Calculated properties

Q: What does DD-r2SCAN give for a Cr-on-Ga substitution in IGZO (P2/m) (with its cations ordered, net spin 1 μB at charge +2 and 2 μB at charge +1)?
A: The ΔQ in the one-dimensional configuration coordinate diagram (+2/+1) is 2.30 amu^½ Å and the max. atomic displacement, +2/+1 is 0.15 angstrom.

Task: estimate the hybrid DFT (HSE06) result for an interstitial C atom neighboring an interstitial H atom in silicon (net spin 1 μB at charge 0 and 0 μB at charge -1).
Answer: ΔQ in the one-dimensional configuration coordinate diagram (0/-1) 2.48 amu^½ Å and max. atomic displacement, 0/-1 0.33 angstrom

Task: estimate the hybrid DFT (HSE06) result for a S-on-O substitution in alpha-aluminium oxide (R-3c) (net spin 1 μB at charge +3 and 0 μB at charge +2, in a metastable form at charge +2) (remark: it has rearranged away from the named sites; one charge is never the lowest (negative U)).
Answer: ΔQ in the one-dimensional configuration coordinate diagram (+3/+2) 6.91 amu^½ Å and max. atomic displacement, +3/+2 0.85 angstrom

Task: estimate the DFT (r2SCAN) result for an Al-on-Hf substitution in m-hafnium dioxide (net spin 1 μB at charge 0 and 0 μB at charge -1) (remark: the same atoms are lower as another defect).
Answer: ΔQ in the one-dimensional configuration coordinate diagram (0/-1) 2.46 amu^½ Å and max. atomic displacement, 0/-1 0.15 angstrom

Q: What does HISS give for an interstitial Co atom in 4H-silicon carbide (net spin 2 μB at charge +1 and 1 μB at charge 0, in a metastable form at charge +1) (remark: one charge is never the lowest (negative U))?
A: The ΔQ in the one-dimensional configuration coordinate diagram (+1/0) is 1.98 amu^½ Å and the max. atomic displacement, +1/0 is 0.22 angstrom.

Q: What does DD-r2SCAN give for an Y-on-Hf substitution in HZO (Pc) (net spin 1 μB at charge 0 and 0 μB at charge -1) (remark: the same atoms are lower as another defect)?
A: The ΔQ in the one-dimensional configuration coordinate diagram (0/-1) is 3.24 amu^½ Å and the max. atomic displacement, 0/-1 is 0.16 angstrom.

Q: What does hybrid DFT (HSE06) give for a C-on-O substitution in beta-gallia (C2/m) (on the O site with 3 Ga neighbours at a mean 1.91 Å, net spin 0 μB at charge +2 and 1 μB at charge +1, in a metastable form at charge +1) (remark: one charge is never the lowest (negative U))?
A: The ΔQ in the one-dimensional configuration coordinate diagram (+2/+1) is 2.91 amu^½ Å and the max. atomic displacement, +2/+1 is 0.21 angstrom.

Q: What does hybrid DFT (HSE06) give for N on O's site in α-quartz SiO2 (P3221) (net spin 1 μB at charge 0 and 0 μB at charge -1)?
A: The ΔQ in the one-dimensional configuration coordinate diagram (0/-1) is 1.68 amu^½ Å and the max. atomic displacement, 0/-1 is 0.14 angstrom.

Q: What does DD-r2SCAN give for a Si-on-Ga substitution neighboring a vacancy on the N sublattice in gallium(III) nitride (net spin 1 μB at charge +1 and 0 μB at charge 0) (remark: the pair isn't bound at some charges)?
A: The ΔQ in the one-dimensional configuration coordinate diagram (+1/0) is 4.64 amu^½ Å and the max. atomic displacement, +1/0 is 0.31 angstrom.

Q: What does DFT (r2SCAN) give for a Nb-on-Ga substitution in CuAu-I ordered InGaAs2 (net spin 1 μB at charge +1 and 2 μB at charge 0)?
A: The ΔQ in the one-dimensional configuration coordinate diagram (+1/0) is 1.33 amu^½ Å and the max. atomic displacement, +1/0 is 0.05 angstrom.

Task: estimate the HISS result for a Ge-on-Si substitution in beta-silicon nitride (net spin 0 μB at charge 0 and 1 μB at charge -1) (remark: one charge is never the lowest (negative U)).
Answer: ΔQ in the one-dimensional configuration coordinate diagram (0/-1) 2.55 amu^½ Å and max. atomic displacement, 0/-1 0.24 angstrom

Task: estimate the hybrid DFT (HSE06) result for an unsaturated bond on a Si atom bonded to three O atoms, close to the interface of SiO2 on Si(110) (4.3 Å into the amorphous SiO2 from interface 2) (remark: one site in one model; this method missed its lab check; includes rebonding).
Answer: ΔQ = (Σ m_i ΔR_i²)^½ between charge states +1 and 0 13.8 amu^½ Å